When cubic Ba2LuPO6 [No. 225] is calculated with PBEsol (remark: doubtful), the directional harmonic mean hole mass ⟨1/m_h*⟩⁻¹ is 1.847 mₑ.
When Ir2CoNi [C2/m] (+1.5% uniaxial strain along [100]) is calculated with PBEsol+SOC, the calculated band gap E_g is 0.0 eV.
We ran PBEsol on tetragonal Ta4N3 [No. 139] (remark: without LO-TO splitting) and found that its highest phonon wavenumber at q = 0 (without LO–TO splitting) is 652 cm-1.
When trigonal dizirconium carbide [No. 164] is calculated with RPA@r2SCAN, the enthalpy of formation is -0.7 eV/atom.
When orthorhombic Ni4AuCuSn2 [No. 38] is calculated with HSE06, the enthalpy of formation is -0.1 eV/atom.
When trigonal Ge2Si3C3 [No. 156] is calculated with PBEsol (remark: without LO-TO splitting), the highest phonon wavenumber at q = 0 (without LO–TO splitting) is 799 cm-1.
When Cu3NbS2Te2 [Cmm2] is calculated with PBEsol, the enthalpy of formation is -0.4 eV/atom.
When trigonal Cd3Zn3S4Te2 [No. 156] is calculated with Stillinger-Weber (force field), the bulk elastic modulus is 76 GPa.
We ran r²SCAN on CsKIn2O2 [Cm] (+2.4% shear strain between [001] and [010]) (remark: without LO-TO splitting) and found that its highest phonon wavenumber at q = 0 (without LO–TO splitting) is 399 cm-1.
We ran BEEF-vdW on hexagonal Ti4AuInC2 [No. 187] (remark: doubtful: the average over energy may be far from the value at the Fermi level itself, and can even change the other way) and found that its density of states within about 0.2 eV of the Fermi energy is 0.717 states/eV per atom.
We ran r2SCAN+rVV10 on tetragonal Hf2MnIr [No. 139] and found that its density of states within about 0.4 eV of the Fermi energy is 0.225 states/eV per atom.
Measurements on unstrained ZnS (F-43m) find a thermal conductivity of 27 W/(m K) (m-ZnS grade). Measurements on unstrained ZnS (sphalerite, F-43m) find a thermal conductivity of 26.6 W/(m K). Measurements on unstrained ZnS (wurtzite, P63mc) find a thermal conductivity of 27 W/(m K) (in the basal plane). We ran r²SCAN on 2H-zinc sulfide (+1% biaxial strain parallel to (10-10)) and found that its Tr(κ_L)/3 at 300 K is 33.73 W m⁻¹ K⁻¹, its lattice thermal conductivity κ_⊥ (normal to c) at 300 K is 33.06 W m⁻¹ K⁻¹, its lattice contribution to the c-axis thermal conductivity at 300 K is 35.07 W m⁻¹ K⁻¹ and its average κ_L at 300 K (isotopically pure) is 36.72 W m⁻¹ K⁻¹.